Compound & Space group & Case & Theory & Remark & Result & experiment \\
\hline
tetragonal perovskite strontium zirconate & - & under uniaxial strain of +1.6% in the [001] direction, other dimensions fixed & PBE & - & energy relative to the unstrained cell 3.312 meV/atom; uniaxial stress, positive in tension 4.882 GPa & - \\
ZrO2 & Pca21 & -2% biaxial strain in the (001) plane & vdW-DF-cx & - & calculated band gap 3.82 eV & unstrained ZrO2 (monoclinic, P21/c): band gap 5.83 eV (direct) \\
Co₂RuNi & Cmmm & - & PBEsol & - & net moment 0.82 μB per atom & - \\
Sn7PbO8 & Cm & - & LDA & doubtful: it relaxed to a cell whose proportions differ from the given one's by over 8% & calculated band gap 0.95 eV & - \\
Li₇TaO₆ & R3 & uniaxial strain ε = +0.75% along [11̄00] & PBEsol & - & lattice constant a 5.560 Å; lattice constant c 14.53 Å; density 4.190 g/cm³; mean distance to the nearest neighbour 1.923 Å; shortest distance from Ta to its first shell of neighbours 1.986 Å; longest distance from Ta to its first shell of neighbours 2.032 Å & - \\
LaPt₃B & P6/mmm & - & PBEsol & - & volume 16.4 Å³ per atom & - \\
cubic zinc telluride & - & biaxial ε∥ = +2%, (001) plane & PBEsol & doubtful & static permittivity 11.7 & unstrained ZnTe (zincblende, F-43m): static permittivity 10.4 \\
Al2NP & R3m & +0.75% biaxial strain in the (0001) plane & CHGNet 0.3.0 (machine-learned potential) & doubtful: it relaxed to a cell whose proportions differ from the given one's by over 8%; without LO-TO splitting & top optical phonon 436 cm⁻¹ & - \\
gold(I) chloride (AuCl) & - & 2D sheet & PBE+D3 & - & ionization potential 5.69 eV & - \\
GeSi₂O₆ & C222 & - & PBE & - & lattice constant a 5.162 Å; lattice constant b 9.096 Å; lattice constant c 5.693 Å; density 2.793 g/cm³; mean distance to the nearest neighbour 1.636 Å; shortest distance from Ge to its first shell of neighbours 1.744 Å & - \\
LaAu₂ & Imma & - & MACE-MPA-0 (machine-learned potential) & - & volume 24.3 Å³ per atom & - \\
Ni3ZnO4 & Pm-3n & - & PBE & - & bulk modulus 197 GPa & - \\
In₂Ga₃SbAs₄ & R3m & - & SCAN & - & calculated band gap 0.00 eV & - \\
MgCdSe₂ & R3m & biaxial ε∥ = +0.5%, (101̄0) plane & PBE & - & volume 28.4 Å³ per atom & - \\
Li₄Co₃Sn₅O₁₆ & Cm & - & PBE+U & - & energy of formation -1.95 eV per atom & - \\
rubidium magnesium fluoride (RbMgF₃) & Pm3̄m & - & LAK & doubtful & hole mass (harmonic mean over directions) 2.541 m_e & - \\
Cs₂SiP₂ & Ibam & uniaxial strain ε = -0.5% along [010] & PBEsol & - & longest distance from Si to its first shell of neighbours 2.280 Å; mean transverse strain 0.107 % & - \\
Li₄Cd₂HfGeS₈ & Pm & external pressure of 0.5 GPa & HSE06 & - & calculated band gap 3.59 eV & - \\
ZrS2 & P21/c & - & PBE & - & calculated band gap 0.57 eV & ZrS2 (phase not stated): band gap 1.7 eV (bulk) \\
ScPS2Te2 & C2 & - & PBE+D3(BJ) & - & hole mass (harmonic mean over directions) 0.818 m_e & - \\
HfWO5 & C2 & +2.4% biaxial strain in the (100) plane & r2SCAN & - & lattice constant a 12.74 Å; lattice constant b 5.001 Å; lattice constant c 5.707 Å; density 8.299 g/cm³; mean distance to the nearest neighbour 1.901 Å; shortest distance from W to its first shell of neighbours 1.776 Å & - \\
Y₂Re₄SiGeC₂ & Amm2 & external pressure of 6 GPa & SCAN & - & density of states within about 0.2 eV of the Fermi level 0.456 states/eV per atom & - \\
WGeSi & I4mm & - & PBE & - & lowest optical phonon at the zone centre (negative if imaginary) 177.3 cm⁻¹ & - \\
In₂GaSb₃ & Imm2 & - & SevenNet-0 (machine-learned potential) & - & shear modulus (Hill average) 13.09 GPa; Young's modulus (Hill average) 35.15 GPa; Poisson's ratio (Hill average) 0.343; Vickers hardness (empirical estimate) 1.976 GPa; longitudinal speed of sound in a polycrystal 3.197 km/s; transverse speed of sound in a polycrystal 1.563 km/s & - \\
rock salt lanthanum arsenide & - & external pressure of 4 GPa & PBE & - & calculated band gap 0.00 eV & - \\
NbW & Cmmm & - & CHGNet 0.3.0 (machine-learned potential) & without LO-TO splitting & top optical phonon 167 cm⁻¹ & - \\
BaZrO3 & I4/mcm & -1.5% uniaxial strain along [001] & rigid-ion Morse (force field) & doubtful & energy relative to the unstrained cell 3.827 meV/atom; uniaxial stress, positive in tension -5.680 GPa & - \\
YBa2Cu3O7 & Pmmm & -1.5% biaxial strain in the (010) plane & LDA & - & calculated band gap 0.00 eV & - \\
Sc₂SeTe₂ & R3m & - & r2SCAN0 & - & calculated smallest direct gap 2.846 eV & - \\
Ba₂TiMnO₆ & P4/mmm & - & PBEsol & not the ground state & energy of formation -2.73 eV per atom & - \\
HfO2 & P42/nmc & +3% shear strain between [001] and [100] & PBEsol & - & mean distance to the nearest neighbour 2.054 Å; shortest distance from Hf to its first shell of neighbours 2.052 Å; longest distance from Hf to its first shell of neighbours 2.060 Å & - \\
LiZnAuSn & F4̄3m & external pressure of 6 GPa & r2SCAN+SOC & - & volume 16.2 Å³ per atom & - \\